We ran DFT (PBEsol) on MgZnO2 [P-6m2] (-1% biaxial strain in the (0001) plane) and found that its strain energy is 1.910 meV/atom and its direction-averaged in-plane stress σip (positive for tension) is -2.604 GPa.
We ran GFN1-xTB (tight binding) on wurtzite GaN ((0001)-plane biaxial strain: -3%) and found that its strain energy is 16.62 meV/atom and its direction-averaged in-plane stress σip (positive for tension) is -7.158 GPa.